Calculated properties

- Si2CN4 (Aea2), +0.5% uniaxial strain along [010]: GGA-PBEsol elastic strain energy 0.364 meV/atom, uniaxial stress σ (positive in tension) 1.758 GPa
- cubic CuAg₇ (Fm3̄m), +2% biaxial strain in the (100) plane: MACE-MPA-0 (machine-learned potential) elastic strain energy 5.913 meV/atom, mean in-plane stress σ_∥ (positive = tensile) 2.679 GPa